Computed values

crystal  case  theory  remark  oxygen-17 quadrupolar coupling C_Q [MHz]
InGaZnO<sub>4</sub> in the amorphous state  O atom (bonded to 3 In and 1 Zn; 3.77 Å from the defect) at an O vacancy holding one H (charge -1; as H on metal; the missing O was bonded to 2 In and 2 Zn; nearest metals In at 2.0 Å, Zn at 2.0 Å, In at 2.5 Å, Zn at 2.8 Å and Ga at 3.6 Å)  LAK on r2SCAN geometries  such values missed their lab check; a learned potential made the glass; it may ionize in a larger cell; metals trap two of the electrons, and in HSE06 such forms are almost never as stable as charge +1; the sign means little, as η is near 1  -2.23